First-principles data

Task: estimate the DFT (r2SCAN) result for In$_{4}$Al$_{2}$AsPSb$_{4}$ in C2, monoclinic.
Answer: lowest q = 0 optical phonon frequency ν$_{opt}$ (minus sign if imaginary) 41.44 cm⁻¹